When orthorhombic ScSbO₄ (space group Pnc2) is calculated with Boltzmann equation in r2SCAN, the off-diagonal fraction κOD/κL at 300 K (BTE, r2SCAN) is 1.60 %, the max-to-min anisotropy ratio of the phonon thermal conductivity at 300 K from r²SCAN BTE calculations is 1.12, the lattice thermal conductivity along the least conductive direction at 300 K (BTE, r2SCAN) is 17.58 W/(m·K), the average phonon broadening relative to mode frequency at 300 K from the BTE with the r2SCAN functional is 0.93 % and the r2SCAN BTE lattice thermal conductivity at 300 K, averaged over x, y and z is 18.49 W/(m·K). When tetragonal Na₄Fe₃NiAs₄ (space group P4̄2m) (double counting: fixed, bands: r2scan, kelvin: 600, wavelength: 5000) is calculated with r2SCAN+DMFT at 600 K with no U on the anions and a fixed double counting (remark: as a metal, which may be false), the calculated paramagnetic-state gap in the dynamical mean-field theory calculation of optical properties is 0.0 eV, the DMFT reflectance at 5000 nm is 72 %, the α(5000 nm) from DMFT is 16.3 per μm, the DMFT optical spectral weight below 0.5 eV relative to band theory is 98 %, the flat-surface solar absorptivity calculated by DMFT is 58 % and the DMFT luminous transmittance of a 10 nm thick metallic film is 55 %.